DFT results

| Crystal | Space group | Theory | Result |
|---|---|---|---|
| MgZr | P4/mmm, tetragonal | DFT (r2SCAN) | density 4.28 g/cm³; cohesive energy 3.63 eV/atom; states at Fermi level 0.687 per eV per atom |
| SrSbSe$_2$F | P2$_1$/c, monoclinic | r2SCAN+rVV10 | density 5.16 g/cm³; energy above competing phases -15 meV/atom; cohesive energy 4.13 eV/atom |
| ScBeC | P$\bar{6}$m2, hexagonal | DFT (PBEsol) | density 3.67 g/cm³; states at Fermi level 0.37 per eV per atom |
| CaMgHg | Pnma, orthorhombic | DFT (r2SCAN) | density 5.67 g/cm³; energy above competing phases -27 meV/atom; cohesive energy 1.87 eV/atom; states at Fermi level 0.59 per eV per atom |
| NaZn$_3$GaO$_5$ | P1, triclinic | DFT (r2SCAN) | density 5.00 g/cm³; energy above competing phases 42 meV/atom; cohesive energy 4.02 eV/atom |
| HfZrIr | Fmmm, orthorhombic | r2SCAN+rVV10 | density 12.86 g/cm³; energy above competing phases 63 meV/atom; cohesive energy 7.48 eV/atom; states at Fermi level 0.79 per eV per atom |
| SnCl2F2 | I4/mmm | rev-vdW-DF2 | density 3.11 g/cm³; energy above competing phases -26 meV/atom |
| Ca$_2$PtPb | P4/mmm, tetragonal | DFT (LDA) | density 8.56 g/cm³; states at Fermi level 0.35 per eV per atom |
| LiB$_5$CH$_5$ | P$\bar{1}$, triclinic | DFT (r2SCAN) | density 1.05 g/cm³; energy above competing phases 156 meV/atom; cohesive energy 4.49 eV/atom |
| LiSr$_2$CuH$_6$ | P4/mmm, tetragonal | DFT (r2SCAN) | density 3.89 g/cm³; energy above competing phases 23 meV/atom; cohesive energy 2.80 eV/atom |
| Li$_3$(NH$_2$)$_2$Br | Immm, orthorhombic | DFT (r2SCAN) | density 1.91 g/cm³; energy above competing phases 41 meV/atom; cohesive energy 3.26 eV/atom |
| NbSe$_2$I$_2$ | C2/m, monoclinic | r2SCAN+rVV10 | density 5.54 g/cm³; energy above competing phases -27 meV/atom; cohesive energy 3.69 eV/atom |
| KVO$_3$·H$_2$O | P1, triclinic | r2SCAN+rVV10 | density 2.67 g/cm³; energy above competing phases 73 meV/atom; cohesive energy 4.67 eV/atom |
| TiVNiBe$_3$ | R3m, rhombohedral | DFT (PBE) | density 4.71 g/cm³; energy above competing phases 16 meV/atom; cohesive energy 4.70 eV/atom; states at Fermi level 0.62 per eV per atom |
| RhPt | P4/mmm, tetragonal | DFT (r2SCAN) | density 17.07 g/cm³; energy above competing phases 10 meV/atom; cohesive energy 5.58 eV/atom; states at Fermi level 1.69 per eV per atom |
| K$_2$AgNbO$_4$ | Amm2, orthorhombic | r2SCAN+rVV10 | density 4.47 g/cm³; energy above competing phases 33 meV/atom; cohesive energy 5.00 eV/atom |